Calculated properties

Compound, Space group, Functional, Enthalpy of formation [eV/atom]
FePd5Zn4, P4/mmm, r2SCAN, -0.49
YScAu4Zn2, R-3m, r2SCAN, -0.65
AgScF5, Immm, r2SCAN, -2.94
LaMgMnSnO6, Pc, r2SCAN+U, -2.60